wurtzite GaN in P63mc, Ta on Ga's site, charge +1, spin 1/2, about Cs symmetry, nucleus: Ga with 4 N at 1.92 to 1.96 Å, 3.27 Å from the atom with the most spin, mean of 2 alike
functional: PBEsol on HSE06 geometries
quadrupole coupling eQVzz/h of ⁶⁹Ga: 13.7 MHz
net spin on the atom (in its Voronoi cell): 0.017 electrons